Computed values

Compound & Space group & Functional & Result \\
\hline
NaAg3Li4S4 & P-43m & DFT (PBE) & crystal density 3.755 g/cm^3; mean nearest-neighbor separation 2.611 Å; lattice parameter a 6.058 Å; average distance from Na to its 4 nearest neighbors 2.659 Å; average distance from Ag to its 4 nearest neighbors 2.611 Å \\
Sn4HfGe3N8 & Pm & DFT-LDA & crystal density 7.231 g/cm^3; mean nearest-neighbor separation 1.949 Å; lattice parameter a 5.122 Å; unit-cell parameter b 5.669 Å; c lattice constant 7.776 Å; interaxial angle β in the conventional cell 90.67 deg \\
ordered K0.5Li0.5 & Pm-3m & DFT (PBEsol) & crystal density 0.864 g/cm^3; mean nearest-neighbor separation 3.859 Å; average distance from K to its 8 nearest neighbors 3.859 Å; average distance from Li to its 8 nearest neighbors 3.859 Å \\
PdPtSe2S2 & P-1 & DFT (PBEsol) & crystal density 6.907 g/cm^3; mean nearest-neighbor separation 2.283 Å; lattice parameter a 5.547 Å; unit-cell parameter b 5.651 Å; c lattice constant 8.037 Å; average distance from Pd to its 4 nearest neighbors 2.375 Å \\
Fe3NiSbAs7 & Pm & DFT (PBE) & crystal density 7.434 g/cm^3; mean nearest-neighbor separation 2.367 Å; lattice parameter a 5.320 Å; unit-cell parameter b 3.029 Å; c lattice constant 12.10 Å; interaxial angle β in the conventional cell 90.63 deg \\
Ta8Co3Ni & P422 & DFT (PBE) & crystal density 14.93 g/cm^3; mean nearest-neighbor separation 2.564 Å; lattice parameter a 6.152 Å; c lattice constant 4.947 Å; average distance from Co to its 10 nearest neighbors 2.588 Å; average distance from Ni to its 10 nearest neighbors 2.600 Å \\
CsRbPtCl6 & F-43m & r2SCAN meta-GGA & crystal density 3.950 g/cm^3; mean nearest-neighbor separation 2.619 Å; average distance from Cs to its 12 nearest neighbors 3.603 Å; average distance from Rb to its 12 nearest neighbors 3.603 Å \\
Sn4GeC3 & P-43m & DFT (PBE) & crystal density 6.269 g/cm^3; mean nearest-neighbor separation 2.300 Å; lattice parameter a 5.367 Å; average distance from Ge to its 4 nearest neighbors 2.499 Å; average distance from C to its 4 nearest neighbors 2.271 Å \\